First-principles data

Q: What does r²SCAN+rVV10 give for an unsupported (100) nanosheet comprising 8 cationic layers of t-HfO2 (P42/nmc) (indexed using lattice parameters 3.6, 3.6 and 5.2 Å, applied biaxial strain of +1.5%, nothing adsorbed) (remark: not checked against measurements; the film left that phase as it relaxed, and what it became depends on the search)?
A: The average Bader charge per cation in cation layer 1 from each surface, both sides averaged is 2.61 e, the average Bader charge per cation in cation layer 2 from each surface, both sides averaged is 2.63 e, the average Bader charge per cation in cation layer 3 from each surface, both sides averaged is 2.64 e and the average Bader charge per cation in cation layer 4 from each surface, both sides averaged is 2.65 e.

Q: What does r²SCAN+rVV10 give for an unsupported (001) nanosheet comprising 7 cationic layers of orthorhombic Pca21-ZrO2 (c as the polar axis, unpassivated, surface polarity assigned as cleaved) (remark: not checked against measurements; the film left that phase as it relaxed, and what it became depends on the search)?
A: The layer-averaged cation Bader charge (cation layer 1, numbered from the positive face of the polarisation) is 2.60 e, the layer-averaged cation Bader charge (cation layer 2, numbered from the positive face of the polarisation) is 2.66 e, the layer-averaged cation Bader charge (cation layer 3, numbered from the positive face of the polarisation) is 2.67 e, the layer-averaged cation Bader charge (cation layer 4, numbered from the positive face of the polarisation) is 2.67 e, the layer-averaged cation Bader charge (cation layer 5, numbered from the positive face of the polarisation) is 2.67 e and the layer-averaged cation Bader charge (cation layer 6, numbered from the positive face of the polarisation) is 2.67 e.